Calculated properties

Mg2Zn2CdSe4Te (Cm) by SevenNet-l3i5+D3(BJ) (machine-learned potential) -> E_mix (ref. Mg2Zn3Se4Te and Mg2Cd3Se4Te, both R3m) 4.003 meV atom⁻¹